Computed values

HSE12 predicts that Sn4CdSeTe4 (R3m) has an atomic volume of 31.1 Å^3/atom.

r²SCAN gives Fe3Ga (Immm) (-1% uniaxial strain along [010]) a D(E) averaged from about 0.2 eV below to about 0.2 eV above EF of 0.489 states/eV per atom, a mean magnitude of the group velocity on the Fermi surface of 4.608 10⁵ m/s, an electron spin polarization in an energy window around EF of -36.96 %, a max. atomic spin moment ms of 2.728 μB, an E_strained − E_unstrained of 0.717 meV per atom and a uniaxial stress σ (positive in tension) of -1.785 GPa. As measured, unstrained Fe3Ga (Fm-3m) has an ordered moment of 2.18 μB (for Fe, 298 K, site D).

r²SCAN gives LaInNa2IBr5 (P1) a static dielectric constant κ of 9.9.

EAM (force field) predicts that hcp Au ([11-20] axis strained by +1%, remaining dimensions unchanged) has an E_strained − E_unstrained of 1.169 meV per atom and a uniaxial stress σ (positive in tension) of 2.237 GPa.

AM05 predicts that c-Zr3N4 (I-43d) (under biaxial strain of -0.5% in the (110) plane) has a calculated Eg of 0.75 eV. Measurements on unstrained Zr3N4 (cubic Th3P4 type, I-43d) find a band gap of 1.6 eV (direct; spectroscopy combined with theory, soft X-ray spectroscopy).

PBEsol+D3(BJ) gives Cd2MgCl6 (C2/m) a calculated Eg of 3.69 eV.

GGA-PBEsol predicts that In4SiGeS2Te4 (Amm2) (at 1.5 GPa) has an atomic volume of 24.8 Å^3/atom.

PBEsol+U predicts that Pb2HfTiO6 (Imm2) has an electron band mass of 0.37 m₀.

r²SCAN predicts that SrCuGe (P-6m2) has an atomic volume of 23.4 Å^3/atom.

GGA-PBEsol gives Pt3Hf2Ca (P4/mmm) a D(E) averaged from about 0.2 eV below to about 0.2 eV above EF of 0.589 states/eV per atom, a modulus of rigidity (Hill average) of 36.26 GPa, a Hill Young's modulus EH of 98.85 GPa, a second-order elastic constant C11 of 156.1 GPa, a second-order elastic constant C12 of 116.8 GPa and a second-order elastic constant C13 of 88.14 GPa.

SevenNet-0 (machine-learned potential) predicts that ScIn3Bi2O4 (Amm2) has a highest Gamma-point phonon wavenumber of the calculated cell of 575.7 cm⁻¹.

r²SCAN predicts that ZnCdMg2Se3S (Cm) has an average ε∞ of 5.027 and an orientationally averaged refractive index in the long-wavelength limit of 2.242.

HSE06 predicts that Ga3Cu2 (P-3m1) ([0001] axis strained by +2.25%, remaining dimensions unchanged) (remark: without LO-TO splitting) has an ω_max(Γ) of 198 cm⁻¹.

GGA-PBEsol gives Sn2CdPbSe4 (C2/m) a lowest zone-centre optic mode frequency (negative when imaginary) of 51.26 cm⁻¹.

GGA-PBEsol gives HgZn2Pb3Te6 (C2/m) a volumetric mass density of 8.349 g/cm^3, an average distance from each atom to its closest neighbor of 2.928 angstrom, an a of 18.86 angstrom, a b lattice parameter of 4.303 angstrom, a cell parameter along the c axis of 8.670 angstrom and an interaxial angle β in the conventional cell of 103.6 deg.

r²SCAN predicts that Ta2Nb2CN2 (Imm2) has a volumetric mass density of 11.56 g/cm^3, an average distance from each atom to its closest neighbor of 2.143 angstrom, an a of 4.403 angstrom, a b lattice parameter of 4.425 angstrom, a cell parameter along the c axis of 8.665 angstrom and a mean distance between the Ta site and its first-shell neighbors of 2.183 angstrom.

GGA-PBEsol predicts that TiNbTaC3 (Imm2) has a D(E) averaged from about 0.2 eV below to about 0.2 eV above EF of 0.315 states/eV per atom, a modulus of rigidity (Hill average) of 219.3 GPa, a Hill Young's modulus EH of 532.7 GPa, an intraband plasma frequency ωp (isotropic average) of 6.360 eV, a direction-averaged resistivity scaling figure of merit (ρ0λ) of 8.948 10⁻¹⁶ Ω m² and a VRH Poisson's ratio of 0.215.

LDA predicts that La2Zr2O5Te2 (I4/mmm) (at 6 GPa) has a calculated Eg (direct) of 0.495 eV.

HSE06 predicts that SnBaNa2Cl6 (R3) (lattice parameters set to Na2SrSnCl6 values) has a calculated Eg of 4.75 eV.

r2SCAN+D3(BJ) predicts that V2TiC2 (Immm) has an atomic volume of 10.9 Å^3/atom.

r2SCAN+D3(BJ) predicts that CuSeO3 (P-1) (remark: not the ground state) has a lowest zone-centre optic mode frequency (negative when imaginary) of 89.59 cm⁻¹.

GGA-PBEsol predicts that In2PdLa (Fm-3m) (remark: doubtful: the cell and its end members may not have kept one structure) has an excess enthalpy over a mechanical mixture of Pm-3m PdIn and Pm-3m LaIn of 56.77 meV per atom.

PBE0 gives NaIn2I3 (Immm) a calculated Eg of 2.79 eV.

HSE06 gives Sr2Ba2O3 (Cmm2) a calculated Eg of 0.66 eV.